DFT results

Calculations on the etch step (*O)SiF(CH3)2 + HF(g) + H2O(g) → *OH + H2O(g) + SiF2(CH3)2(g) (HF breaking the last Si-O back bond, with H2O as the proton's relay) on SiO2(101) surface in the α-cristobalite phase with a silanol number of 4.9 OH/nm² (single silanols) (simulation box with 1.63 nm² in-plane area) with transition-state theory on rev-vdW-DF2//r²SCAN+rVV10 (remark: r2SCAN+rVV10 missed its lab check on barriers; the products lie above the transition state) yield a common logarithm of the rate coefficient in s⁻¹ for crossing the barrier from the adsorbed state at 25 °C of -1.7, a common logarithm of the rate coefficient in s⁻¹ for crossing the barrier from the adsorbed state at 250 °C of 4.1 and a common logarithm of the rate coefficient in s⁻¹ for crossing the barrier from the adsorbed state at 600 °C of 7.2.